With r2SCAN+rVV10, we obtain for a gain peak (mostly the symmetric C-H stretch of CH3 bonded to N) in the infrared difference spectrum (after less before, reacting groups only, field normal to the surface, 20 cm-1 line width) of the step O-HfCl3* + Me2NNH2 → O-HfCl2(NHNMe2)* + HCl (earlier: HfCl4 binds at O-H and loses Cl as HCl) on α-cristobalite SiO₂(101) surface with 4.9 single silanol groups per nm² (computational cell 1.6 nm² in area) (remark: not checked against measurements; the product may have lower forms) an infrared intensity gained (per cell, as that of one line of the same height) of 33 km/mol.